Relaxed structures from a DFT study of these cases:
- a 2-atom Pd cluster on monolayer 1T-PtSe2
- a single Pd adatom on monolayer 1T-PtSe2
- a 3-atom Pd cluster on monolayer 1T-PtSe2
- a 4-atom Pd cluster on monolayer 1T-PtSe2
- a 5-atom Pd cluster on monolayer 1T-PtSe2
- a 6-atom Pd cluster on monolayer 1T-PtSe2

They can include metastable forms and reference structures, such as a clean host or a free molecule. Learned potentials proposed many of the starting structures, and made any amorphous part.

A slab (Pd6Pt16Se32), relaxed in rev-vdW-DF2:
54
Lattice="14.8747 0 0 7.4374 12.8819 0 0 0 21.3984" pbc="T T F"
Se 9.293 5.31 1.921
Se 7.387 8.616 1.918
Se 11.205 8.62 1.921
Se 14.917 2.128 2.036
Se 3.679 2.171 2.025
Se 5.479 5.306 1.997
Se 13.134 5.298 1.967
Se 16.774 5.34 2.036
Se 9.3 11.927 1.995
Se 7.371 2.138 2.068
Se 11.172 2.133 2.069
Se 14.895 8.579 2.07
Se 18.586 8.572 2.084
Se 16.725 11.812 2.103
Se 20.461 11.822 2.082
Se 12.989 11.871 2.068
Pt 7.411 6.431 3.178
Pt 11.19 6.422 3.183
Pt 9.291 9.691 3.174
Pt 0.015 0.02 3.398
Pt 7.419 0.01 3.42
Pt 11.16 -0.001 3.417
Pt 3.699 0.056 3.393
Pt 1.859 3.221 3.396
Pt 5.522 3.21 3.394
Pt 9.287 3.217 3.353
Pt 13.063 3.191 3.361
Pt 3.711 6.418 3.4
Pt 14.925 6.412 3.361
Pt 5.588 9.656 3.372
Pt 13.014 9.671 3.353
Pt 16.736 9.657 3.419
Se 9.327 7.5 4.486
Se 1.85 1.094 4.745
Se 5.559 1.084 4.749
Se 9.292 1.102 4.726
Se 13.025 1.076 4.737
Se 3.698 4.29 4.745
Se 14.842 4.312 4.746
Se 7.418 4.388 4.685
Se 11.23 4.382 4.65
Se 12.978 7.401 4.653
Se 5.645 7.494 4.694
Se 16.736 7.503 4.738
Se 7.488 10.691 4.691
Se 11.062 10.709 4.685
Se 14.846 10.724 4.727
Se 18.613 10.723 4.734
Pd 7.644 6.744 6.135
Pd 9.166 9.362 6.124
Pd 9.372 4.439 6.202
Pd 12.023 9.006 6.193
Pd 12.637 5.58 6.334
Pd 10.362 6.917 6.659

A slab (Pd6Pt16Se32), relaxed in PBEsol:
54
Lattice="14.8016 0 0 7.4008 12.8186 0 0 0 21.2933" pbc="T T F"
Se 20.409 11.764 1.931
Se 14.795 2.172 2.032
Se 11.073 2.261 1.986
Se 12.9 5.35 2.008
Se 16.636 5.332 2.032
Se 14.653 8.494 1.965
Se 18.534 8.509 1.958
Se 16.622 11.772 1.971
Se 3.724 2.129 2.1
Se 7.415 2.146 2.127
Se 5.593 5.335 2.117
Se 9.23 5.366 2.068
Se 7.489 8.47 2.051
Se 11.078 8.532 2.052
Se 9.288 11.721 2.081
Se 12.954 11.726 2.116
Pt 16.599 9.57 3.145
Pt 11.123 0.041 3.167
Pt 5.597 9.606 3.233
Pt 0.012 0.015 3.299
Pt 12.932 3.24 3.326
Pt 3.698 6.407 3.324
Pt 14.751 6.396 3.309
Pt 5.56 3.202 3.416
Pt 9.258 3.244 3.393
Pt 16.648 3.211 3.352
Pt 7.417 6.401 3.433
Pt 11.082 6.412 3.352
Pt 9.274 9.593 3.394
Pt 12.908 9.576 3.379
Pt 11.111 12.809 3.399
Pt 14.821 12.805 3.391
Se 18.567 10.708 4.472
Se 1.832 1.073 4.646
Se 12.95 1.081 4.606
Se 14.789 4.28 4.633
Se 16.628 7.459 4.587
Se 7.361 10.735 4.633
Se 9.342 1.045 4.675
Se 5.569 1.051 4.704
Se 3.684 4.29 4.661
Se 7.406 4.268 4.731
Se 11.113 4.293 4.666
Se 12.935 7.445 4.657
Se 9.269 7.473 4.709
Se 5.447 7.556 4.685
Se 14.874 10.611 4.656
Se 11.103 10.676 4.707
Pd 16.837 9.535 5.886
Pd 18.608 12.767 6.018
Pd 20.292 10.707 6.218
Pd 15.991 12.099 6.261
Pd 19.132 8.418 6.636
Pd 18.088 10.797 7.734

A slab (Pd6Pt16Se32), relaxed in rev-vdW-DF2:
54
Lattice="14.8747 0 0 7.4374 12.8819 0 0 0 21.3984" pbc="T T F"
Se 20.501 11.825 1.935
Se 14.868 2.177 2.02
Se 11.129 2.258 1.98
Se 9.284 5.391 2.041
Se 12.969 5.376 1.991
Se 16.72 5.359 2.019
Se 7.523 8.516 2.023
Se 14.741 8.543 1.961
Se 11.138 8.572 2.028
Se 18.614 8.555 1.96
Se 16.719 11.822 1.973
Se 3.737 2.14 2.076
Se 7.449 2.161 2.095
Se 5.613 5.364 2.092
Se 9.326 11.782 2.062
Se 13.012 11.783 2.086
Pt 11.177 0.04 3.217
Pt 16.689 9.623 3.203
Pt 0.009 0.013 3.326
Pt 12.996 3.255 3.343
Pt 14.827 6.429 3.327
Pt 18.59 6.437 3.346
Pt 5.625 9.65 3.258
Pt 5.586 3.219 3.42
Pt 16.73 3.225 3.367
Pt 9.301 3.256 3.4
Pt 7.456 6.432 3.43
Pt 11.14 6.443 3.362
Pt 9.321 9.639 3.397
Pt 12.976 9.628 3.389
Pt 11.163 12.873 3.406
Pt 14.89 12.87 3.389
Se 18.677 10.759 4.547
Se 9.358 1.046 4.729
Se 1.844 1.078 4.695
Se 5.595 1.057 4.735
Se 13.02 1.097 4.669
Se 3.704 4.306 4.708
Se 11.163 4.313 4.708
Se 14.862 4.302 4.681
Se 9.313 7.51 4.743
Se 13 7.486 4.701
Se 16.708 7.483 4.652
Se 5.485 7.584 4.728
Se 11.157 10.728 4.745
Se 14.943 10.691 4.714
Se 7.398 10.778 4.681
Se 7.441 4.29 4.764
Pd 16.942 9.579 5.988
Pd 18.685 12.868 6.128
Pd 20.414 10.82 6.347
Pd 16.068 12.149 6.419
Pd 19.288 8.474 6.737
Pd 18.193 10.852 7.875
